Simulation summary

1. RbSScSe (R3m): r2SCAN c$_{13}$ 26.38 GPa, c$_{33}$ 92.89 GPa, c$_{44}$ 29.94 GPa, VRH Poisson's ratio 0.241, longitudinal wave velocity of the polycrystalline aggregate 4.768 km/s, S-wave velocity of the polycrystalline material 2.784 km/s